Simulation summary

r²SCAN run on triclinic Y7CaSbSi3O20 [No. 1] finished: ΔH_f = -3.39 eV per atom
r²SCAN run on tetragonal Pd3La2SrS4 [No. 122] finished: ΔH_f = -1.49 eV per atom
r²SCAN run on monoclinic BiSn4In [No. 12] finished: ΔH_f = 0.19 eV per atom
GGA-PBEsol run on moganite (SiO2) finished: ΔH_f = -2.85 eV per atom; vs expt.: SiO2 (tridymite): formation enthalpy -217.1 kcal/mol
r²SCAN+rVV10 run on arsenopyrite-type RuSbTe finished: ΔH_f = -0.39 eV per atom
r²SCAN+rVV10 run on AgAlI3Br [Pnma] finished: ΔH_f = -0.69 eV per atom
r²SCAN run on KYMgCdSe2S2 [R3m] finished: ΔH_f = -1.64 eV per atom
r²SCAN run on cubic ordered CoGa0.5Al0.5 [No. 225] finished: ΔH_f = -0.36 eV per atom
r²SCAN+rVV10 run on Si2O3Cl2 [R-3] finished: ΔH_f = -2.48 eV per atom
r²SCAN run on monoclinic Cd3MgLi6Sb2O12 [No. 3] finished: ΔH_f = -1.89 eV per atom
r²SCAN run on orthorhombic Sn5Ni5Zr2Sc3 [No. 44] finished: ΔH_f = -0.68 eV per atom
r²SCAN+rVV10 run on tetragonal HgLi2SiTe4 [No. 121] finished: ΔH_f = -0.51 eV per atom
r²SCAN+rVV10 run on rhombohedral PuB6O12 [No. 148] finished: ΔH_f = -2.49 eV per atom
r²SCAN run on double perovskite TaInBa2O6 finished: ΔH_f = -2.98 eV per atom
r²SCAN+rVV10 run on hexagonal CuBa2 [No. 194] finished: ΔH_f = 0.15 eV per atom
rev-vdW-DF2 run on trigonal TeSe2 [No. 164] finished: ΔH_f = -0.02 eV per atom
r²SCAN run on tetragonal Al2TaLi [No. 123] finished: ΔH_f = -0.19 eV per atom
r²SCAN run on monoclinic MnLuSi2 [No. 12] finished: ΔH_f = -0.52 eV per atom
r²SCAN run on tetragonal GaSc6N6 [No. 139] finished: ΔH_f = -1.91 eV per atom
r²SCAN+rVV10 run on Rb15LiAg8Tb8Cl48 [Fmm2] finished: ΔH_f = -2.15 eV per atom
r²SCAN run on monoclinic NbBiO4 [No. 15] finished: ΔH_f = -2.29 eV per atom
r²SCAN run on hexagonal VTi8B18 [No. 191] finished: ΔH_f = -1.07 eV per atom
PBE0 run on cubic TaGaBa2O6 [No. 225] finished: ΔH_f = -2.85 eV per atom
r²SCAN run on cubic CoLiC4O4 [No. 215] finished: ΔH_f = -0.85 eV per atom
r²SCAN+rVV10 run on Hf15N16 [R-3m] finished: ΔH_f = -1.94 eV per atom
r²SCAN run on monoclinic SnMgO3 [No. 14] finished: ΔH_f = -2.28 eV per atom
r²SCAN run on orthorhombic MgK2Ge [No. 63] finished: ΔH_f = -0.17 eV per atom
r²SCAN run on rhombohedral BiPbBaSbO6 [No. 146] finished: ΔH_f = -1.80 eV per atom
r²SCAN run on triclinic Nb4Na13O17 [No. 2] finished: ΔH_f = -2.34 eV per atom
r²SCAN+U run on rhombohedral Ta4Mn4Cu2O15 [No. 167] finished: ΔH_f = -2.43 eV per atom
r²SCAN+rVV10 run on monoclinic VCuTlCsTe4 [No. 9] finished: ΔH_f = -0.53 eV per atom
HSE run on rhombohedral NbAgO3 [No. 161] finished: ΔH_f = -1.94 eV per atom